{"formula": "wurtzite AlN", "sg": "P6₃mc", "case": "osmium at the aluminum position (Os_Al), charge 0, spin 1/2, about Cs symmetry, nucleus: Al with 4 N at 1.85 to 1.89 Å, 3.26 Å from the atom with the most spin, mean of 2 alike", "xc": "hybrid DFT (HSE06)", "remark": "the isotropic part lacks core polarization", "isotropic ²⁷Al hyperfine coupling a [MHz]": 31.3, "axial ²⁷Al hyperfine coupling b (A∥ = a + 2b) [MHz]": 2.15}
{"formula": "corundum (Al₂O₃)", "case": "rhodium at the aluminum position (Rh_Al), charge +1, spin 1/2, about C1 symmetry, nucleus: Al with 6 O at 1.83 to 2.01 Å, 2.84 Å from the atom with the most spin", "xc": "hybrid DFT (HSE06)", "remark": "the isotropic part lacks core polarization", "isotropic ²⁷Al hyperfine coupling a [MHz]": 5.52, "axial ²⁷Al hyperfine coupling b (A∥ = a + 2b) [MHz]": 1.04}